compound, space group, method, result
CuIn2GaO5, C2/m, r2SCAN, volume 13.0 Å³ per atom
BiAuRb2(310) surface, No. 63, r²SCAN+rVV10, surface energy 0.30 J/m²
NbCo2Si, No. 225, r2SCAN, volume 12.6 Å³ per atom
BeRu2O, No. 156, r2SCAN, volume 10.4 Å³ per atom